SnAl2Sr3Ge [No. 44] was studied in vdW-DF3-opt2, where its cell volume per atom equals 29 Å3/atom.

Within AM05, InCu2Ca [No. 51] (remark: doubtful: it includes the strain energy of another functional's geometry) is found to have an enthalpy of formation of -0.2 eV atom⁻¹.

Within LDA, Zr4Si4Se3S [No. 107] is found to have a B_0 of 123 GPa.

CuCoSr2 [No. 160] was studied in PBEsol, where its C12 equals 24.27 GPa, its C13 equals 8.74 GPa, its C33 equals 34.68 GPa, its C44 equals 4.79 GPa, its largest atomic spin magnetic moment equals 0.362 μ_B and its Voigt-Reuss-Hill Poisson ratio ν_VRH equals 0.302.

In2B2AsP3 [P3m1] was studied in PET-OMAD-S (machine-learned potential), where its softest optical mode frequency at q = 0 (negative if unstable) equals -33.15 cm^-1.

Al2GaIn2As5 [No. 119] was studied in LDA, where its enthalpy of formation equals -0.3 eV atom⁻¹.

Within r2SCAN, ZnCd2Mg2S5 [No. 8] is found to have an enthalpy of formation of -1.2 eV atom⁻¹.

Ga2In2S3Se [No. 160] (biaxial ε_∥ = +1%, (0001) plane) was studied in rVV10, where its E_strain equals 1.443 meV per atom and its mean in-plane stress σ_∥ (positive = tensile) equals 0.879 GPa.

Pb2CdSnSe4 [R3m] (-1.6% uniaxial strain along [0001]) was studied in HSE06, where its cell volume per atom equals 27 Å3/atom.

Within PBEsol, V3Ta2MoC3 [No. 156] is found to have a D(E) averaged from about 0.2 eV below to about 0.2 eV above E_F of 0.442 states/eV per atom, a modulus of rigidity (Hill average) of 132.0 GPa, a Young's modulus E in the Hill approximation of 337.2 GPa, a C11 of 482.0 GPa, a C12 of 142.2 GPa and a C13 of 137.0 GPa.

As measured, PdP2 (C2/c) has a band gap of 0.65 eV. Within HSEsol, palladium diphosphide [No. 15] is found to have a computed bandgap energy of 1.0 eV.

Within LDA, lead diselenide [No. 205] is found to have a computed E_g (direct) of 0.539 eV.